According to DFT (r2SCAN), a two-dimensional crystal of TaWSe₄ (+4.8% uniaxial strain along the shortest lattice vector, other dimensions fixed) has a calculated VBM–CBM gap of 0.00 eV.